* NbBiBaO6 in P-31c, trigonal, free holes: HSE06 with spin–orbit coupling (remark: The holes are so heavy that they may hop rather than move in bands, which the calculation assumes) highest power factor over relaxation time (300 K) 10 ×10¹⁰ W/(m K² s), highest power factor over relaxation time (600 K) 15 ×10¹⁰ W/(m K² s), highest power factor over relaxation time (900 K) 16 ×10¹⁰ W/(m K² s)
* Pt3RhSc3 in R-3, rhombohedral: r2SCAN meta-GGA field gradient Vzz (Pt) 10.7 ×10²¹ V/m², field gradient's asymmetry (Pt) 0.27